Calculated properties

GeSi$_{2}$N$_{4}$ (P2$_{1}$/m), neutral $\mathrm{V_{Ge}}$ center, 28-atom supercell, elemental reference states; PBE; formation energy 8.76 eV
clausthalite (PbSe), neutral $\mathrm{Se_{i}}$ center, 32-atom host supercell, Pb-rich regime; r2SCAN+rVV10 (remark: doubtful: it includes the strain energy of another functional's geometry); formation energy 3.20 eV
GaBS2 (P-6m2), neutral Ga vacancy, 32-atom cell, from the pure elements; rev-vdW-DF2; formation energy 3.10 eV
HfTa2C3 (P-3m1), neutral Ta vacancy, 24-atom cell, from the pure elements; r2SCAN; formation energy 5.35 eV
NbTi$_{3}$Si$_{4}$ (Pmmm), neutral $\mathrm{Nb_{Ti}}$ center (next to 8 Si and 4 Ti), 32-atom supercell, elemental reference states; PBEsol; formation energy 0.37 eV
galena (PbS) (Fm-3m), neutral $\mathrm{S_{i}}$ center, 32-atom host supercell, S-rich regime; PBE (remark: doubtful: it includes the strain energy of another functional's geometry); formation energy 2.44 eV
MgHfTa2O8 (P2), neutral Li interstitial, 24-atom cell, from the pure elements; PBE; formation energy 0.44 eV
Mn$_{5}$O$_{8}$ (C2/m), neutral $\mathrm{H_{i}}$ center, 26-atom host supercell, Mn-rich regime; PBE (remark: doubtful: this method may have relaxed the cell to another structure than the given one); formation energy 0.02 eV
gamma-GaSe (R3m), neutral Se vacancy (site 1 of 2), under -1.5% of biaxial strain in the (0001) plane, 28-atom cell, Se-rich; LDA (remark: doubtful: it includes the strain energy of another functional's geometry); formation energy 2.74 eV
MnFePtNi (P4mm), neutral Pt vacancy, 32-atom cell, from the pure elements; PBEsol; formation energy 2.53 eV
MnP-type PtSi, neutral $\mathrm{V_{Pt}}$ center, biaxially strained by -2% in the (001) plane, supercell of 32 atoms, platinum-rich; PBE (remark: doubtful: it includes the strain energy of another functional's geometry); formation energy 1.00 eV
Ti2CoNiSi8 (Cmmm), neutral Ni interstitial, 24-atom cell, from the pure elements; SevenNet-l3i5 (machine-learned potential) (remark: doubtful: it relaxed to a cell whose proportions differ from the given one's by over 8%); formation energy -0.32 eV
MoPO₅ (P4/n), neutral O vacancy (1-fold site), 28-atom cell, μ_i = μ_i(pure element); r2SCAN; formation energy 4.24 eV
Ga3Al2P5 (Cm), neutral Ga-on-Al antisite (site 1 of 2), 30-atom cell, from the pure elements; PBEsol; formation energy 0.35 eV
CuAu-ordered AgInSe$_{2}$, neutral $\mathrm{Ag_{In}}$ center, 32-atom supercell, elemental reference states; SevenNet-l3i5+D3(BJ) (machine-learned potential); formation energy 2.22 eV
C15 ZrZn$_{2}$, neutral $\mathrm{V_{Zr}}$ center, 24-atom host supercell, Zn-rich regime; PET-OMat-S (machine-learned potential); formation energy 1.31 eV
C49-TiSi$_{2}$, neutral $\mathrm{Si_{Ti}}$ center, 30-atom host supercell, Si-rich regime; optB88-vdW (remark: doubtful: it includes the strain energy of another functional's geometry); formation energy 3.26 eV
YNiSb (F-43m), neutral Ne interstitial, 24-atom cell, from the pure elements; PBEsol; formation energy 2.08 eV
WMoCuAl$_{5}$ (P4/mmm), neutral $\mathrm{V_{Cu}}$ center, 32-atom supercell, elemental reference states; optB88-vdW (remark: doubtful: it includes the strain energy of another functional's geometry); formation energy 1.08 eV
In3GaAs4 (P1), neutral In vacancy (site 3 of 3), 32-atom cell, from the pure elements; SevenNet-0 (machine-learned potential); formation energy 1.76 eV
LuInAsCl, neutral $\mathrm{In_{Lu}}$ center in a sheet, 36-atom supercell, elemental reference states; WC (remark: doubtful: it includes the strain energy of another functional's geometry); formation energy 3.25 eV
CdHgTe$_{2}$ (P3m1), neutral $\mathrm{Hg_{Cd}}$ center, 36-atom supercell, elemental reference states; PBE; formation energy 0.61 eV
D019 ZrNi$_{3}$ (P6$_{3}$/mmc), neutral $\mathrm{V_{Zr}}$ center, 24-atom host supercell, Ni-rich regime; AM05 (remark: doubtful: it includes the strain energy of another functional's geometry); formation energy 3.45 eV
Si5GeN8 (Pm), neutral N vacancy (site 8 of 8), 28-atom cell, from the pure elements; PBEsol (remark: doubtful); formation energy 5.49 eV